Ca2PdAu in Amm2, (001) surface, sites: 2 | RPA, on RPBE's structures | RPA adsorption energy of H: -0.29 eV | RPA adsorption energy of CO: -0.53 eV | E_ads(H) − E_ads(CO) (RPA): 0.25 eV
AgGa15O16F16 in P2 | r2SCAN+rVV10 | cell volume per atom: 10.7 A^3/atom
HfFe6Sn6 in P6/mmm | r2SCAN | density ρ: 9.19 g cm⁻³ | energy relative to competing phases: 65 meV per atom | cohesive energy of the solid: 4.14 eV/atom | electronic DOS g(E_F): 0.25 per eV per atom
CaAlRhO4 in Pnma | HSE06 | calculated E_g (direct): 3.37 eV | calculated band gap in the presence of spin-orbit coupling: 3.38 eV